Computed values

HSE predicts that tetragonal Er2RuAu3Sn2 in P-4m2 (remark: doubtful: the cell and its end members may not have kept one structure) has an ErAu2Sn–ErRu2Sn mixing energy (Fm-3m endmembers as reference) of 84.45 meV per atom.